Calculated properties

crystal  case  functional  remark  result
amorphous In-Ga-Zn oxide (In:Ga:Zn = 1:4:1)  O atom (bonded to 1 In, 1 Ga and 1 Zn; 3.61 Å from the defect) at interstitial H (charge +1; as a hydroxyl; nearest metals In at 2.5 Å, In at 2.7 Å, Ga at 3.0 Å, In at 3.2 Å and In at 3.3 Å)  LAK on r²SCAN geometries  such values missed their lab check; a learned potential made the glass  C_Q (e²qQ/h) of ¹⁷O 4.21 MHz
amorphous InGaZnO4 (cooled at 3 K/ps)  O atom (bonded to 2 In, 1 Ga and 1 Zn; 2.60 Å from the defect) at interstitial H (charge +1; as a hydroxyl; nearest metals Zn at 2.3 Å, In at 2.7 Å, In at 2.7 Å, In at 2.8 Å and Zn at 3.0 Å)  DFT (r2SCAN)  such values missed their lab check; a learned potential made the glass  C_Q (e²qQ/h) of ¹⁷O -2.83 MHz; asymmetry parameter η of the electric field gradient tensor 0.63
Ga2O3 in the amorphous state  O atom (bonded to 4 Ga; 3.50 Å from the defect) at an O vacancy (charge +2; the missing O was bonded to 3 Ga; nearest metals Ga at 2.2 Å, Ga at 2.3 Å, Ga at 2.7 Å, Ga at 3.3 Å and Ga at 3.8 Å)  LAK on r²SCAN geometries  such values missed their lab check; a learned potential made the glass  C_Q (e²qQ/h) of ¹⁷O 2.71 MHz
a-InGaZnO (In:Ga:Zn = 2:1:1)  O atom (bonded to 2 In and 1 Ga; 3.94 Å from the defect) at interstitial H (charge +1; as a hydroxyl; nearest metals Zn at 2.5 Å, In at 2.6 Å, In at 2.7 Å, In at 2.9 Å and In at 3.2 Å)  HSE06 on r²SCAN geometries  such values missed their lab check; a learned potential made the glass  C_Q (e²qQ/h) of ¹⁷O 4.80 MHz